Calculated properties

Q: What does HSE06 give for tetragonal Al3Ru4Ge (P4/mmm) (fixed Fe4Al3Ge cell) (remark: doubtful: a control may not isolate what it is meant to, or may not be quite as described; without LO-TO splitting)?
A: The highest zone-center phonon frequency is 417 cm-1.

Q: What does HISS give for Au3Sn6BiSb2 (C2/m)?
A: The volume is 26 Å³/atom.

Task: estimate the PBEsol result for tetragonal Ag2HgSiS4 (I-42m).
Answer: mean electron effective mass 0.13 m_e

Task: estimate the PET-OMat-S (machine-learned potential) result for monoclinic PtNbTa3 (Cm).
Answer: transverse speed of sound in a polycrystal 1.954 km/s and elastic Debye temperature 251.9 K

Q: What does PBEsol give for monoclinic Ga2CaSiP3N (Cm)?
A: The hole mass (harmonic mean over directions) is 0.564 m_e, the shear modulus (Hill average) is 40.49 GPa, the Young's modulus (Hill average) is 103.5 GPa, the highest zone-centre vibration of the computed cell is 802.2 cm⁻¹, the Poisson's ratio (Hill average) is 0.279 and the longitudinal speed of sound in a polycrystal is 6.045 km/s.

Task: estimate the SOGGA result for MgCdSe2 (P-4m2).
Answer: volume 27 Å³/atom

Q: What does HSE06 give for Cs2LiScCl6 (P-3m1)?
A: The calculated smallest direct gap is 5.544 eV.

Task: estimate the HSE06 result for orthorhombic Ta3Ti3Si4 (Amm2) (remark: doubtful: it includes the strain energy of another functional's geometry).
Answer: formation energy -0.8 eV/atom

Task: estimate the HSE06 result for tetragonal BaKSeBr (P4/mmm).
Answer: calculated smallest direct gap 3.249 eV

Q: What does r²SCAN give for tetragonal GaFeMn2 (P4/mmm) (remark: doubtful: it relaxed to a cell whose proportions differ from the given one's by over 8%)?
A: The elastic constant C12 is 95.38 GPa, the elastic constant C13 is 105.5 GPa, the elastic constant C33 is 166.7 GPa, the elastic constant C44 is 120.0 GPa, the largest spin moment on one atom is 3.475 μB and the Poisson's ratio (Hill average) is 0.258.

Task: estimate the PBEsol+D3(BJ) result for Ge4SF6 (R3).
Answer: calculated band gap 3.0 eV

Q: What does HSE06 give for monoclinic PdV2 (C2/m)?
A: The calculated band gap is 0.0 eV.

Task: estimate the WC result for orthorhombic CsH2I (Pmmn) ((001) biaxial strain, ε = +0.8%).
Answer: energy relative to the unstrained cell 0.175 meV/atom and mean in-plane stress, positive in tension 0.122 GPa

Q: What does HSE06 give for AlGa3N2As2 (P3m1) (at 4 GPa)?
A: The density of states within about 0.2 eV of the Fermi level is 0.056 states/eV per atom.

Q: What does LDA give for orthorhombic Ag2Ni3La (Cmmm)?
A: The calculated band gap is 0.0 eV.

Task: estimate the PBEsol result for rhombohedral GaIn2Sc2N5 (R-3m).
Answer: volume 11 Å³/atom

Task: estimate the PBEsol result for orthorhombic Cu3CoPr2B4 (C222).
Answer: density 7.683 g/cm³, mean distance to the nearest neighbour 2.190 Å, lattice constant a 4.982 Å, lattice constant b 9.994 Å, lattice constant c 4.988 Å and mean distance from Co to its 4 nearest neighbours 1.992 Å

Task: estimate the M06-SX result for monoclinic RhTa (P21/m) (remark: doubtful: it includes the strain energy of another functional's geometry).
Answer: energy relative to the P4/mmm structure -19.79 meV/atom

Q: What does PBEsol give for monoclinic La4Te2Se2H3F (Cm)?
A: The mean electron effective mass is 0.29 m_e.

Q: What does HSE12 give for trigonal Al3In3Sb5As (P3m1)?
A: The calculated band gap is 0.7 eV.

Q: What does r²SCAN give for tetragonal HgPdYGe2 (I-4m2) (fixed YPdZnGe2 cell)?
A: The lowest optical phonon at the zone centre (negative if imaginary) is 63.21 cm⁻¹.

Q: What does PBEsol give for cubic Ta4C3O (Pm-3m)?
A: The density of states within about 0.4 eV of the Fermi level is 0.388 states/eV per atom, the shear modulus (Hill average) is 168.4 GPa, the Young's modulus (Hill average) is 432.4 GPa, the highest zone-centre vibration of the computed cell is 625.7 cm⁻¹, the Poisson's ratio (Hill average) is 0.284 and the longitudinal speed of sound in a polycrystal is 6.147 km/s.

Q: What does r²SCAN+D3(BJ) give for AlScO3 perovskite?
A: The formation energy is -3.6 eV/atom.

Task: estimate the PBEsol result for BaSr2Mg (P4/mmm).
Answer: phonon-limited resistivity at 300 K 59 μΩ cm